Simulation summary

iPrOH adsorbed on amorphous SiO2 with 4.1 F per nm², coverage 0.69 per nm², intact / RPBE-D3//r²SCAN+rVV10 (remark: not checked against measurements; one small patch, and a learned potential made the glass; the surface is metastable, as it has a lower form) / adsorption energy E_ads (negative = exothermic) -0.48 eV
Cr(acac)3 on hydroxylated α-Al2O3(0001) (15.3 bridging OH/nm²), coverage 0.73 per nm², intact / ωB97M-V//r²SCAN+rVV10 (remark: not checked against measurements) / adsorption energy E_ads (negative = exothermic) -1.13 eV
H2 on Al/Ni-terminated NiAl(110) with 7.5 preadsorbed Cl atoms/nm², 0.94 nm² cell / r²SCAN+rVV10//rev-vdW-DF2 (remark: the same calculation in rev-vdW-DF2 missed its lab check on clean surfaces) / E_ads (negative if bound) -0.41 eV
NiCp2 adsorbed on bare Ge(100), with buckled dimers (p(2×2)), coverage 0.78 per nm², intact / rev-vdW-DF2//r²SCAN+rVV10 (remark: the same calculation in r2SCAN+rVV10 missed its lab check; partly dissociated, with a bond stretched by over 18%) / adsorption energy E_ads (negative = exothermic) -2.02 eV
OH adsorbate on the clean (110) face of rutile-structured SnO2, coverage 0.78 per nm², intact / RPBE-D3//r²SCAN+rVV10 (remark: not checked against measurements; depends on the slab's thickness) / adsorption energy E_ads (negative = exothermic) -1.52 eV
HfCl4 adsorbed on chlorinated rutile TiO2(110), with 2.6 terminal Cl and 2.6 bridging Cl per nm², coverage 0.87 per nm², intact / r²SCAN+rVV10 (remark: not checked against measurements; depends on the slab's thickness) / adsorption energy E_ads (negative = exothermic) -1.06 eV
HfBr4 on the Si(100)-(2×1):Cl surface, one Cl on every dimer atom, coverage 0.85 per nm², intact / rev-vdW-DF2//r²SCAN+rVV10 (remark: not checked against measurements; at best metastable, as a reacted form is lower in r2SCAN+rVV10) / adsorption energy E_ads (negative = exothermic) -0.33 eV
β-Si3N4(0001) surface bearing 6.0 NH2 and 6.0 NH per nm², with adsorbed W(CO)6, coverage 0.67 per nm², intact / RPBE-D3//r²SCAN+rVV10 (remark: not checked against measurements; at best metastable, as a reacted form is lower in r2SCAN+rVV10) / adsorption energy E_ads (negative = exothermic) -0.43 eV
SiCl4 adsorbed on fluorinated monoclinic HfO2(-111), with 18.3 F per nm², coverage 0.76 per nm², intact / RPA@PBEsol//r²SCAN+rVV10 (remark: not checked against measurements; the surface is metastable, as it has a lower form) / adsorption energy E_ads (negative = exothermic) -0.34 eV
CO2 adsorbed at the bare (100) face of cubic TaN, distorted, coverage 0.65 per nm², intact / vdW-DF2 (remark: the same calculation in r2SCAN+rVV10 missed its lab check; the clean slab has a lower form in this method; the thin slab distorts; the surface is metastable, as it has a lower form; a bond of the surface opens) / adsorption energy E_ads (negative = exothermic) -1.63 eV
BF3 on 4H-polytype SiC(0001) whose top Si atoms each carry one H, coverage 1.02 per nm², intact / r²SCAN+rVV10 (remark: not checked against measurements) / adsorption energy E_ads (negative = exothermic) -0.18 eV
HF adsorbed on bare TiN(111), ending in Ti, coverage 1.08 per nm², intact / vdW-DF2 (remark: the same calculation in r2SCAN+rVV10 missed its lab check; at best metastable, as a reacted form is lower in r2SCAN+rVV10) / adsorption energy E_ads (negative = exothermic) -0.40 eV
Ta(NtBu)(NEt2)3 adsorbed on a free sheet of graphene, coverage 0.68 per nm², intact / rev-vdW-DF2//r²SCAN+rVV10 (remark: not checked against measurements) / adsorption energy E_ads (negative = exothermic) -0.94 eV
NH3 adsorbate on Mo(110) / rev-vdW-DF2 (remark: this method missed its lab check) / E_ads (negative if bound) -1.12 eV
2,4-pentanedione (enol form) adsorbed on the bare (100) surface of MgO, coverage 0.71 per nm², intact / RPBE-D3//r²SCAN+rVV10 (remark: at best metastable, as a reacted form is lower in r2SCAN+rVV10) / adsorption energy E_ads (negative = exothermic) -0.88 eV
O2 adsorbed on monolayer WSe2 (freestanding), coverage 0.66 per nm², intact / rev-vdW-DF2//r²SCAN+rVV10 (remark: not checked against measurements) / adsorption energy E_ads (negative = exothermic) -0.09 eV
SiO(ads) on RuAl(100) with Al termination / rev-vdW-DF2 (remark: this method missed its lab check) / E_ads (negative if bound) -2.51 eV / formation energy referenced to gas-phase H2O, SiH4 and H2 -1.21 eV
AlI on Al/Co-terminated CoAl(110) / optB88-vdW//rev-vdW-DF2 (remark: the same calculation in rev-vdW-DF2 missed its lab check) / E_ads (negative if bound) -3.01 eV / formation energy relative to Al(s), HI(g) and H2(g) -2.69 eV
octamethylcyclotetrasiloxane adsorbed on bare Cu(111), coverage 0.67 per nm², intact / r²SCAN+rVV10 (remark: this method missed its lab check) / adsorption energy E_ads (negative = exothermic) -0.96 eV
SiCl3I* on Si-terminated PtSi(011) (setting with b < a < c) / r²SCAN+rVV10//rev-vdW-DF2 (remark: the same calculation in rev-vdW-DF2 missed its lab check) / E_ads (negative if bound) -0.54 eV / E_f (vs. HCl(g), SiH4(g), HI(g), H2(g)) -3.68 eV
AlMe3 adsorbed on bare Pd(111), coverage 0.95 per nm², intact / r²SCAN+rVV10 (remark: this method missed its lab check; partly dissociated, with a bond stretched by over 18%; counts from the monomer, though the vapour can be largely dimers) / adsorption energy E_ads (negative = exothermic) -2.38 eV
Si2H6 adsorbed on Si-terminated ZrSi2(021) (axes c < a < b) / rev-vdW-DF2 (remark: this method missed its lab check; a pose with a barely broken bond is lower; some starts fell apart, so it may be short-lived) / E_ads (negative if bound) -0.55 eV / E_form using SiH4 gas and H2 gas as references -0.44 eV
AlH2I(ads) on Al3Ti(110) with Al termination / rev-vdW-DF2 (remark: this method missed its lab check) / E_ads (negative if bound) -2.06 eV / formation energy relative to Al(s), HI(g) and H2(g) -2.12 eV
SiCl2(ads) on Mo3Si(110) with Si termination / optB88-vdW//rev-vdW-DF2 (remark: the same calculation in rev-vdW-DF2 missed its lab check) / E_ads (negative if bound) -2.33 eV / formation energy referenced to gas-phase HCl, SiH4 and H2 -2.58 eV
AlH(N(CH3)2)2 adsorbed on Al/Rh-terminated RhAl(110) / r²SCAN+rVV10//rev-vdW-DF2 (remark: the same calculation in rev-vdW-DF2 missed its lab check) / E_ads (negative if bound) -3.70 eV / ΔE_form (ref. Al(s), CH4(g), NH3(g), H2(g)) 0.53 eV
adsorbed H2O on clean ZrN(100), coverage 0.73 per nm², intact / vdW-DF2 (remark: the same calculation in r2SCAN+rVV10 missed its lab check) / adsorption energy E_ads (negative = exothermic) -0.70 eV
SiI3CH3/MoSi2(110) (tetragonal phase, Mo/Si-terminated) / rev-vdW-DF2 (remark: this method missed its lab check) / E_ads (negative if bound) -2.92 eV / E_f (vs. CH4(g), SiH4(g), HI(g), H2(g)) -4.88 eV
CH3CHCO adsorbed on Co(0001) / optB88-vdW//rev-vdW-DF2 (remark: the same calculation in rev-vdW-DF2 missed its lab check) / E_ads (negative if bound) -1.56 eV / formation energy referenced to gas-phase CH4, H2O and H2 2.87 eV
adsorption structure of AlCl3 on bare, non-hydroxylated m-ZrO2(001), coverage 0.93 per nm², intact / RPBE-D3//r²SCAN+rVV10 (remark: not checked against measurements; counts from the monomer, though the vapour can be largely dimers; the surface is metastable, as it has a lower form; at best metastable, as a reacted form is lower in r2SCAN+rVV10) / adsorption energy E_ads (negative = exothermic) -2.58 eV
AlN(0001) with NH2 on three of every four top Al atoms and NH3 on the fourth, with adsorbed HCl, coverage 1.00 per nm², intact / RPBE-D3//r²SCAN+rVV10 (remark: not checked against measurements; the slab has an unscreened polarization field; at best metastable, as a reacted form is lower in r2SCAN+rVV10) / adsorption energy E_ads (negative = exothermic) -0.15 eV
ZrCl4 adsorbed on fluorinated bixbyite Y2O3(111), with 3.1 bridging F per nm², coverage 0.52 per nm², intact / RPBE-D3//r²SCAN+rVV10 (remark: not checked against measurements; partly dissociated, with a bond stretched by over 18%; at best metastable, as a reacted form is lower in r2SCAN+rVV10) / adsorption energy E_ads (negative = exothermic) -2.25 eV
pyridine adsorbed on a free monolayer of MoS2, with one top S in 16 missing, coverage 0.72 per nm², intact / HSE06-D3//r²SCAN+rVV10 (remark: not checked against measurements) / adsorption energy E_ads (negative = exothermic) -0.64 eV